DFT results

Compound; Symmetry; Functional; Remark; Calculated absorption threshold measured from the band-gap energy [eV]; Threshold energy for direct absorption of 10 per micrometer [eV]; Optical absorption coefficient for vertical transitions at a wavelength of 589 nm [per μm]; η_max of an ideal 0.5 μm thick solar cell (direct transitions only) [%]
Nd2MgRuO6; P21/c; r2SCAN shifted to the HSE06 gap; 4f levels left out; 0.07; 1.98; 36; 14.2